According to r2SCAN+rVV10, a surface O atom (bonded to 2 Al, and to Si of the adsorbate; 0.2 Å above the adsorbate-free surface's top heavy atom; one of 3 alike) beside reacted SiH2I2 (split into SiH (on O), H (on Al) and 2 × I (on Al)) on clean α-Al2O3(0001) (θ = 0.73 nm⁻²) (remark: other products may be lower) has a shortest bond length O-Al of 1.86 Å, a longest bond length O-Al of 1.89 Å and a bond length O-Si (to the adsorbate) of 1.65 Å.